Pd₅Al₃ (Pbam, orthorhombic), (0 3 1) facet; r2SCAN; E_surf: 1.6 J m⁻²
Pd₃Zn (P4/mmm, tetragonal), (1 0 1) facet; LDA; E_surf: 2.0 J m⁻²
TaNbFeOsSb₂ (Pmm2, orthorhombic), (1 1 2) facet, NM calculation; r2SCAN (remark: may be polar); E_surf: 2.1 J m⁻²
Pb₃MoO₆ (P1̄, triclinic), (1 0 2̄) facet; r2SCAN; E_surf: 0.3 J m⁻²
ErLuH2O2 (P-4m2), (101) surface; r2SCAN (remark: may be polar); E_surf: 1.2 J m⁻²
Sc5As2Te4 (P2/m), (100) surface; r2SCAN; E_surf: 0.7 J m⁻²
Co4Zn9 (I-43m), (211) surface; r2SCAN; E_surf: 1.5 J m⁻²
SrLaFe9Pt3InSb36 (P3), (20-21) surface, no spin; r2SCAN (remark: may be polar); E_surf: 0.9 J m⁻²